When TlBiP$_{2}$S$_{6}$ (space group P2$_{1}$, no. 4) is calculated with r2SCAN shifted to the HSE06 gap, the computed absorption onset energy minus bandgap is 0.19 eV, the direct absorption edge (α = 10 μm⁻¹) is 3.09 eV, the direct optical absorption coefficient α at λ = 589 nm is 0.00 per μm and the photovoltaic efficiency limit of a 0.5 μm film from direct optical transitions is 6.6 %. When Ti2FeCo (space group Fm-3m) is calculated with r²SCAN, the enthalpy of formation is -0.32 eV/atom. We ran HSE on rhombohedral barium cyanamide and found that its computed minimum direct band gap is 3.28 eV and its computed band gap in the presence of spin-orbit coupling is 3.28 eV. When AgRhF4 (space group C2/c) is calculated with HSE, the computed band-gap energy is 3.24 eV. When Sc2CuSn6 (space group Cmmm) is calculated with r²SCAN, the imaginary dielectric function ε$_{2}$ (interband only) at 0.5 eV is 89, the imaginary dielectric function ε$_{2}$ (interband only) at 0.75 eV is 70, the imaginary dielectric function ε$_{2}$ (interband only) at 1 eV is 47, the imaginary dielectric function ε$_{2}$ (interband only) at 1.25 eV is 46, the imaginary dielectric function ε$_{2}$ (interband only) at 1.5 eV is 42 and the imaginary dielectric function ε$_{2}$ (interband only) at 2 eV is 31. When Hf$_{2}$MoZn (space group P4/mmm, no. 123) is calculated with r²SCAN, the imaginary dielectric function ε$_{2}$ (interband only) at 3 eV is 23 and the imaginary dielectric function ε$_{2}$ (interband only) at 5 eV is 7.7. When C$_{14}$H$_{28}$MnN$_{6}$O$_{4}$S$_{2}$ (space group P$\bar{1}$, no. 2) is calculated with r2SCAN+rVV10, the C24 is -0.3 GPa, the C25 is -0.3 GPa, the C26 is 2.2 GPa, the C34 is -3.2 GPa, the C35 is 4.1 GPa and the C36 is -1.1 GPa. When C4H10INO (space group P21/c) is calculated with r2SCAN+rVV10, the principal EFG component V$_{zz}$ at the O site is -19.0 ×10²¹ V/m², the EFG asymmetry parameter η at the O site is 0.85, the magnitude of the O quadrupole coupling constant is 11.7 MHz, the highest pure quadrupole resonance frequency of oxygen is 3.18 MHz, the principal EFG component V$_{zz}$ at the N site is -1.65 ×10²¹ V/m² and the EFG asymmetry parameter η at the N site is 0.96. We ran r²SCAN on YCo2B2C (space group I4/mmm) and found that its volume scaling exponent of the magnetic moment is 3.18 and its bulk modulus (K) is 188 GPa. When Ho$_{4}$Co$_{3}$Ga$_{16}$ (space group P4/mmm, no. 123) is calculated with r²SCAN, the 5d-projected local density of states at the Fermi level per eV per holmium atom is 0.18, the 3d-projected local density of states at the Fermi level per eV per cobalt atom is 0.31, the 4s-projected local density of states at the Fermi level per eV per gallium atom is 0.019 and the 4p-projected local density of states at the Fermi level per eV per gallium atom is 0.11. When KBa$_{2}$P$_{5}$O$_{15}$ (space group Pc, no. 7) is calculated with r²SCAN, the distance between the nearest phosphorus and oxygen atoms is 1.48 Å, the distance between the nearest barium and oxygen atoms is 2.64 Å and the distance between the nearest potassium and oxygen atoms is 2.71 Å. We ran r²SCAN on Sr2YZn6 (space group P6/mmm) and found that its principal EFG component V$_{zz}$ at the Zn site is 6.69 ×10²¹ V/m², its EFG asymmetry parameter η at the Zn site is 0.27, its magnitude of the Zn quadrupole coupling constant is 19.7 MHz and its highest pure quadrupole resonance frequency of zinc is 5.84 MHz.